Simulation summary

| crystal | method | remark | smallest bond length between Si of the adsorbate and Sc of the surface [Å] | smallest bond length between H of the adsorbate and Sc of the surface [Å] | r$_{max}$(Si–H), adsorbate-internal bonds [Å] | d(Si–Si) in the adsorbate [Å] |
|---|---|---|---|---|---|---|
| SiH$_3$SiH$_2$SiH$_2$* on ScSi(010) (Sc/Si termination, cell with c < a < b) | rev-vdW-DF2 | the program warned about an electronic state | 2.77 | 1.97 | 1.71 | 2.36 |